Sb substituting for Te in wurtzite MgTe [P63mc] (1 in 18) was studied in WC, where its total magnetic moment per cell equals 1 μB and its largest local magnetic moment (spin contribution) equals 0.472 μB.
The (110) surface of HfPdBi [I4mm] (7.2 Å film) was studied in rev-vdW-DF2, where its work function Φ equals 4.10 eV.
A sheet of Hf3SSe2Te3 [Cm] (1 layer) was studied in rev-vdW-DF2 (remark: doubtful), where its work function Φ equals 4.89 eV.
Within DFT-r2SCAN, γ′-TiNi₃ is found to have a unit-cell edge length a of 3.574 Å, a density ρ of 8.145 g/cc, a mean NN distance of 2.527 Å and a shortest interatomic distance d_min of 2.527 Å.